- ScInN2 (C2/m), +1.6% biaxial strain in the (001) plane, other dimensions held: PBEsol effective mass of electrons 0.14 mₑ
- ZrSSe, sheet, -1.5% equibiaxial in-plane strain: WC effective mass of electrons 0.35 mₑ
- B2NP (Pmm2, #25): PBE+D3(BJ) effective mass of electrons 0.58 mₑ
- SnSi5C6 (P3m1, #156), -1.2% isotropic strain within the (10-10) plane: PBEsol effective mass of electrons 0.41 mₑ
- Pb3ZrTi2O9 (Pmm2, #25), +3% isotropic strain within the (010) plane: LDA (remark: doubtful) effective mass of electrons 1.06 mₑ
- cubic diamond (carbon), under 2 GPa: PBE effective mass of electrons 0.40 mₑ [experiment: C (diamond, Fd-3m) at ambient pressure: electron mass 0.386 m_e (single crystal, conductivity, time-resolved cyclotron resonance)]
- fluorite strontium chloride (Fm-3m, #225), lattice parameters set to BaCl2 values: PBE effective mass of electrons 0.40 mₑ
- SnSSe, sheet, +3% equibiaxial in-plane strain: PBE+SOC effective mass of electrons 0.38 mₑ
- 8H-SiC (P63mc): LDA effective mass of electrons 0.38 mₑ [experiment: SiC (α, P63mc): electron mass 0.6 m_e (averaged effective mass)]
- GaAlO3 (R3c, #161): PBEsol effective mass of electrons 0.33 mₑ
- HfSi5N8 (Pm, #6): GLLB-SC effective mass of electrons 0.97 mₑ
- Y6ScGaN8 (C2/m): PBE effective mass of electrons 0.22 mₑ